First-principles data

PBE0-D3(BJ)/SMD//B3LYP-D4 predicts that the oxidation of the Ge–Si bond in the SiGe cluster model Ge(SiH₃)(OH)₂-SiH₃ by H₂O₂ in aqueous solution (no further explicit waters, etchant at 1 mol/L, one-step oxidation) (remark: this method missed its lab check; the change with temperature is unreliable; B3LYP-D4 and ωB97M-V disagree, so the saddle may be misplaced; a lower path may exist; ωB97M-V's barriers for Ge and SiGe are far above those from measured etch rates) has a log10 of the Eyring rate per bond in s⁻¹ (80 °C, 1 mol/L of etchant) of -7.9.
ωB97M-V/C-PCM//B3LYP-D4 predicts that the aqueous cleavage of the Si-N bond of Si(NH2)3-N(SiH3)2 (a cluster model of silicon nitride) by HF (3 further explicit waters, etchant at 1 mol/L, associative path) (remark: this method missed its lab check; the change with temperature is unreliable; probably overstates the barrier, as another protonated group would leave first; ωB97M-V's Si-N barriers are far below those from measured etch rates) has a log10 of the Eyring rate per bond in s⁻¹ (80 °C, 1 mol/L of etchant) of 1.2.
r2SCAN-D4/SMD//B3LYP-D4 gives the breaking of the In–O bond in the [In(OH)₃-OSi(OH)₃]⁻ cluster model of indium silicate by aqueous OH⁻ (1 M etchant, +3 explicit H2O, hydrolytic cleavage) (remark: this method missed its lab check; the change with temperature is unreliable; continuum solvation is poor at so high a charge; the metal has fewer neighbors than in many solids, so may react far more easily than its film; the metal may hold too few waters; ωB97M-V's barriers on metals are below measured ones; forms with a further bridge, which can be much lower, were left out) a log10 of the Eyring rate per bond in s⁻¹ (80 °C, 1 mol/L of etchant) of 7.2.
LC-ωPBE-D3(BJ)/SMD//B3LYP-D4 predicts that HO₂⁻-mediated Ge–Ge bond oxidation of the Ge model cluster GeF₃–GeH₃ in water (3 extra explicit H2O, [etchant] = 1 M, multistep oxidation pathway) (remark: this method missed its lab check; the change with temperature is unreliable; ωB97M-V's barriers for Ge and SiGe are far above those from measured etch rates) has a log10 of the Eyring rate per bond in s⁻¹ (80 °C, 1 mol/L of etchant) of -5.6.
PBE0-D3(BJ)/SMD//B3LYP-D4 predicts that the aqueous cleavage of the Si-N bond of Si(OH)3-NH2 (a cluster model of silicon nitride) by water (helped by acetic acid) (plus 3 explicit H2O, etchant conc. 1 M, proceeding associatively) (remark: this method missed its lab check; the change with temperature is unreliable; ωB97M-V's Si-N barriers are far below those from measured etch rates) has a log10 of the Eyring rate per bond in s⁻¹ (80 °C, 1 mol/L of etchant) of 8.9.
ωB97M-V/C-PCM//B3LYP-D4 predicts that the aqueous cleavage of the Si-C bond of Si(OH)3-CH=CH2 (a cluster model of a low-k film, as made or after a plasma) by OH⁻ (plus 3 explicit H2O, etchant conc. 1 M, proceeding associatively) (remark: this method missed its lab check; the change with temperature is unreliable; B3LYP-D4 and ωB97M-V disagree, so the saddle may be misplaced) has a log10 of the Eyring rate per bond in s⁻¹ (80 °C, 1 mol/L of etchant) of -2.2.
ωB97M-V/C-PCM//B3LYP-D4 predicts that the aqueous cleavage of the Sb-O bond of Sb(OH)2-OSb(OH)2 (a cluster model of the native oxide of a III-V compound of Sb) by HF with H3O⁺ (1 M pre-complexed etchant, +3 explicit H2O, associative route) (remark: this method missed its lab check; the change with temperature is unreliable; rough, as its top isn't a saddle) has a log10 of the Eyring rate per bond in s⁻¹ (80 °C, 1 mol/L of preassociated etchant) of 4.3.
LC-ωPBE-D3(BJ)/SMD//B3LYP-D4 gives the aqueous oxidation of the Si-Si bond of Si(OH)3-SiH3 (a cluster model of silicon) by H2O2 with F⁻ (+3 explicit H2O, [preassociated etchant] = 1 M, stepwise oxidation) (remark: this method missed its lab check; the change with temperature is unreliable) a log10 of the Eyring rate per bond in s⁻¹ (80 °C, 1 mol/L of preassociated etchant) of -4.0.
LC-ωPBE-D3(BJ)/SMD//B3LYP-D4 gives the aqueous cleavage of the Si-O bond of Si(OH)3-OSO2OH (a cluster model of SiO2 in sulfuric acid) by water (associative mechanism, in pure water, 3 extra water molecules treated explicitly) (remark: this method missed its lab check; the change with temperature is unreliable) a log10 of the Eyring rate per bond in s⁻¹ (80 °C, in pure water) of 7.4 and a log10 of the Eyring rate per bond in s⁻¹ (160 °C, in pure water) of 8.3.
r2SCAN-D4/SMD//B3LYP-D4 predicts that the aqueous cleavage of the Hf-O bond of Hf(OH)3-OTi(OH)3 (a cluster model of doped or mixed HfO2) by HCl (route starting with metal binding of the new group, in 1 M pre-associated etchant with 3 extra explicit solvent waters) (remark: this method missed its lab check; the change with temperature is unreliable; the metal has fewer neighbors than in many solids, so may react far more easily than its film; the metal may hold too few waters; ωB97M-V's barriers on metals are below measured ones; forms with a further bridge, which can be much lower, were left out) has a log10 of the Eyring rate per bond in s⁻¹ (80 °C, 1 mol/L of preassociated etchant) of 1.7.
r2SCAN-D4/SMD//B3LYP-D4 gives Si-O bond breaking by F⁻(aq) in SiO₂ modeled as a Si(OH)₃-OSi(OH)₃ cluster (plus 2 explicit H2O, etchant conc. 1 M, proceeding associatively) (remark: this method missed its lab check; the change with temperature is unreliable) a log10 of the Eyring rate per bond in s⁻¹ (80 °C, 1 mol/L of etchant) of 3.9.
LC-ωPBE-D3(BJ)/SMD//B3LYP-D4 gives the aqueous cleavage of the Si-Cl bond of SiCl(OH)2-Cl by acid hydrolysis with H3O⁺ (3 further explicit waters, etchant at 1 mol/L, associative path) (remark: this method missed its lab check; the change with temperature is unreliable; probably too high, as the hydronium must stay beside the bond) a log10 of the Eyring rate per bond in s⁻¹ (80 °C, 1 mol/L of etchant) of 0.7 and a log10 of the Eyring rate per bond in s⁻¹ (160 °C, 1 mol/L of etchant) of 1.1.
r2SCAN-D4/SMD//B3LYP-D4 gives aqueous-phase Si–H scission of SiF₃-H by HF (plus 3 explicit H2O, etchant conc. 1 M, proceeding associatively) (remark: this method missed its lab check; the change with temperature is unreliable) a log10 of the Eyring rate per bond in s⁻¹ (80 °C, 1 mol/L of etchant) of 7.0.
LC-ωPBE-D3(BJ)/SMD//B3LYP-D4 predicts that the aqueous cleavage of the Si-N bond of Si(NHSiH3)2(NH2)-NH2 (a cluster model of silicon nitride) by HF with H3O⁺ (3 further explicit waters, etchant at 1 mol/L, its parts already together, associative path) (remark: this method missed its lab check; the change with temperature is unreliable; rough, as its top isn't a saddle; ωB97M-V's Si-N barriers are far below those from measured etch rates) has a log10 of the Eyring rate per bond in s⁻¹ (80 °C, 1 mol/L of preassociated etchant) of 6.5.
LC-ωPBE-D3(BJ)/SMD//B3LYP-D4 gives the attack of aqueous HF on SiH(GeH₃)₂–H (molecular model of SiGe) with Si–H bond rupture (plus 3 explicit H2O, etchant conc. 1 M, proceeding associatively) (remark: this method missed its lab check; the change with temperature is unreliable) a log10 of the Eyring rate per bond in s⁻¹ (80 °C, 1 mol/L of etchant) of -1.5.
r2SCAN-D4/SMD//B3LYP-D4 gives the Ge(SiH₃)(OH)₂-H + HO₂⁻ reaction (Ge-H oxidation in water, cluster model of SiGe) (concerted oxidation with 3 additional explicit waters, etchant concentration 1 mol L⁻¹) (remark: this method missed its lab check; the change with temperature is unreliable; ωB97M-V's barriers for Ge and SiGe are far above those from measured etch rates) a log10 of the Eyring rate per bond in s⁻¹ (80 °C, 1 mol/L of etchant) of 3.7.